Computed values

formula, space group, system, functional, remark, result
Zn4SeS3, P-43m, "Na on Zn's site, an ordered alloy", r²SCAN, -, unpaired-electron count n_unp at a net charge of 0 1; unpaired-electron count n_unp at a net charge of -1 0.0
ordered Ga0.125Al0.875N, Cm, "vanadium substitutional on gallium, ordered alloy", r²SCAN, -, "unpaired-electron count n_unp at a net charge of +2 0.0; unpaired-electron count n_unp at a net charge of +1 1; unpaired-electron count n_unp at a net charge of 0 2; unpaired-electron count n_unp at a net charge of -1 3; on-site magnetic moment of V in the +1 charge state, integrated over the PAW sphere 0.96 μ_B; on-site magnetic moment of V in the 0 charge state, integrated over the PAW sphere 1.80 μ_B"
ferroelectric LN, R3c, bromine substitutional on oxygen (BrO), r²SCAN, -, unpaired-electron count n_unp at a net charge of +7 0.0; unpaired-electron count n_unp at a net charge of +5 0.0; unpaired-electron count n_unp at a net charge of +1 0.0; unpaired-electron count n_unp at a net charge of 0 1
rutile germania, -, cadmium substitutional on germanium (CdGe), r²SCAN, the spin is unsure, "unpaired-electron count n_unp at a net charge of 0 2; unpaired-electron count n_unp at a net charge of -1 1; unpaired-electron count n_unp at a net charge of -2 0.0; on-site magnetic moment of Cd in the 0 charge state, integrated over the PAW sphere 0.30 μ_B"
zircon (ZrSiO4), -, manganese substitutional on silicon (MnSi), r²SCAN, -, "unpaired-electron count n_unp at a net charge of +2 1; unpaired-electron count n_unp at a net charge of +1 2; unpaired-electron count n_unp at a net charge of 0 3; unpaired-electron count n_unp at a net charge of -1 4; unpaired-electron count n_unp at a net charge of -2 5; on-site magnetic moment of Mn in the +2 charge state, integrated over the PAW sphere 1.01 μ_B"
ordered Mg0.125Zn0.875Se, F-43m, "molybdenum interstitial (Mo_i), ordered alloy", r²SCAN, the spin is unsure; a lower state may be missing, "unpaired-electron count n_unp at a net charge of +3 3; unpaired-electron count n_unp at a net charge of +2 2; unpaired-electron count n_unp at a net charge of +1 1; unpaired-electron count n_unp at a net charge of 0 0.0; on-site magnetic moment of Mo in the +3 charge state, integrated over the PAW sphere 2.42 μ_B; on-site magnetic moment of Mo in the +2 charge state, integrated over the PAW sphere 1.64 μ_B"
ordered Mg0.5Zn0.5Se, P-4m2, "tantalum substitutional on zinc (TaZn), ordered alloy", r2SCAN+rVV10, the spin is unsure, "unpaired-electron count n_unp at a net charge of +3 0.0; unpaired-electron count n_unp at a net charge of +2 1; unpaired-electron count n_unp at a net charge of +1 2; unpaired-electron count n_unp at a net charge of 0 3; unpaired-electron count n_unp at a net charge of -1 2; on-site magnetic moment of Ta in the +2 charge state, integrated over the PAW sphere 0.66 μ_B"
ordered Ga0.25Al0.75P, P-43m, "calcium substitutional on aluminum (CaAl), ordered alloy", r²SCAN, -, unpaired-electron count n_unp at a net charge of 0 1; unpaired-electron count n_unp at a net charge of -1 0.0